First-principles data

crystal, symmetry, theory, remark, result
ordered PbGe₀.₅Si₀.₅, R3m, r2SCAN, -, calculated band-gap energy 0.00 eV
Pd4AuCuSn4, Pm, LDA, doubtful: it includes the strain energy of another functional's geometry, formation energy -0.37 eV/atom
AgPdCaSi₂, I-4m2, PET-OMat-S (machine-learned potential), -, elastic stiffness coefficient c44 41.37 GPa; Poisson's ratio (Hill) 0.321; longitudinal sound speed in the polycrystalline material 5.049 km/s; transverse wave speed cT in a polycrystalline solid 2.593 km/s; elastic-constant Debye temperature TD 327.2 K
ZnAuCa, Pnma, PET-OMAD-S (machine-learned potential), -, formation energy -0.61 eV/atom